First-principles data

Formula, Space group, Case, Theory, Remark, Calculated widest gap in the density of states around EF [eV], Calculated E_LUMO − E_HOMO [eV], Total magnetic moment per cell [μ_B], Largest local magnetic moment (spin contribution) [μ_B]
trigonal GaSc₅N₆, P3̄m1, "neutral Sc-site vacancy (site 3 of 3), periodic cell with 48 atoms", HSEsol, "doubtful: the moment doesn't fit the electron count, so bands are partly filled on this k-mesh", 1.219, 0.000, 1.5, 0.227